Computed values

SnTaS4 (space group P21/m, no. 11), vanadium incorporated on the Ta sublattice, 1 in 4 / HSE06+D3(BJ) / D(E) averaged from about 0.4 eV below to about 0.4 eV above EF 0.070 states/eV per atom / spin polarisation near the Fermi level -55.69 % / total spin moment ms of the cell 2 μ_B / largest on-site spin moment 2.147 μ_B
SnNiPdZr (space group F-43m, no. 216), Nb_Zr, 1 in 8 / HSE06 hybrid DFT (remark: doubtful: it includes the strain energy of another functional's geometry) / ΔE_sub 1.44 eV
AuPd4 (space group Immm, no. 71) / vdW-DF-cx / D(E) averaged from about 0.4 eV below to about 0.4 eV above EF 1.562 states/eV per atom
MgVN2 (space group R-3m), (11-20) surface, 8.7 Å film / SCAN+rVV10 / magnetic moment per atom 0.25 μB per atom
NiCo2Ge2 (space group Pmma), Au substituting for Co (10-fold site), 1 in 12 / MACE-MPA-0 (machine-learned potential) / ΔE_sub 1.36 eV
MnPd2O6 (space group P-31m) / TASK / electron effective mass 0.80 m_0
W2Al5 (space group P4/mbm) / r2SCAN meta-GGA / lattice parameter a 9.133 angstrom / cell length c 2.722 angstrom / mass density 7.352 g/cc / average distance from each atom to its closest neighbor 2.692 angstrom / shortest nearest-neighbor distance 2.687 angstrom
Y6Ga2Al (space group P-62m), (10-10) surface, 6.7 Å film / DFT-LDA / workfunction 3.14 eV
Mo3Ta3C4N2 (space group P2, no. 3) / OFR2 / D(E) averaged from about 0.4 eV below to about 0.4 eV above EF 0.349 states/eV per atom
VLaN2(10-10) surface (space group P3121, no. 152), 16.0 Å film / DFT (PBEsol) / average distance from each atom to its closest neighbor 1.995 angstrom / geometric slab thickness excluding atomic radii 15.33 angstrom / shortest nearest-neighbor distance 1.719 angstrom
WTa6C7 (space group P-1, no. 2), B_i^{×}, 42-atom cell / DFT (PBEsol) (remark: doubtful: it relaxed to a cell whose proportions differ from the given one's by over 8%) / D(E) averaged from about 0.4 eV below to about 0.4 eV above EF 0.324 states/eV per atom
GaInNa2Se4 (space group I-4, no. 82) / BEEF-vdW (remark: doubtful: it includes the strain energy of another functional's geometry) / ΔEf -0.85 eV per atom
SnCd2Cu2Ag2GeSe8 (space group C2, no. 5) / MACE-MPA-0 (machine-learned potential) / transverse wave speed cT in a polycrystalline solid 1.597 km s⁻¹ / Debye temperature (elastic) 179.8 K
delafossite PdCoO2 (space group R-3m), As substituting for O, 1 in 14 / SCAN+rVV10 (remark: doubtful) / D(E) averaged from about 0.4 eV below to about 0.4 eV above EF 0.296 states/eV per atom
GaAl2Cu5 (space group Fmmm, no. 69) / DFT (PBEsol) / calculated band-gap energy 0.00 eV
SiO2 (space group C2/m, no. 12), Se_O (site 2 of 8), 1 in 24 / HSE06 hybrid DFT / calculated widest gap in the density of states around EF 5.335 eV / calculated energy separation between the highest filled and lowest empty states 5.335 eV [observed: undoped SiO2 (phase not stated): band gap 9.0 eV (indirect)]